LaRhIn (P-62m): calculated and measured properties

Lattice constant a
- calculated, PBE: 7.694 Å
- calculated, r²SCAN: 7.648 Å
- experiment: 7.61 Å (Fe2P type)

Lattice constant c
- calculated, PBE: 4.144 Å
- calculated, r²SCAN: 4.13 Å
- experiment: 4.129 Å (Fe2P type)